Simulation summary

Crystal	Symmetry	Case	Method	net moment change per monovacancy (ΔM_vac) [μ_B]
Rb2CoTe3O12	Pmna	neutral O vacancy	r2SCAN+U	0.00
LiBTeO5	P-1, #2	neutral oxygen monovacancy (V_{O})	DFT-r2SCAN	0.00
ZrZn3Al2	P4/mmm, #123	neutral zinc monovacancy (V_{Zn})	DFT-r2SCAN	0.00
Ra3SnSi3Se	Cc, #9	neutral selenium monovacancy (V_{Se})	r2SCAN+rVV10	0.51